DFT results

formula & case & functional & remark & log10 of the uptake rate on oxidised Mo over that on SiO$_2$ at 150 °C & log10 of the uptake rate on oxidised Mo over that on SiO$_2$ at 250 °C & log10 of the uptake rate on oxidised Mo over that on SiO$_2$ at 350 °C \\
\hline
a-MoO$_3$ (4.1 OH/nm², model of Mo native oxide) vs. a-SiO$_2$ (4.1 OH/nm²) & initial uptake of bis(tert-butylimido)bis(dimethylamido)molybdenum with no inhibitor, precursor partial pressure 10 Pa & transition-state theory on rev-vdW-DF2//r2SCAN+rVV10 (no better than guessing on published processes) & this method missed its lab check on sticking probabilities; first steps on ideal surfaces, not a film's selectivity; one patch of a glass that a learned potential made; the slab has a lower form; this approach missed its lab check on selectivity; uptake on SiO2 may be too high; uptake on oxidised Mo may be too high & 0.0 & 0.0 & 0.0 \\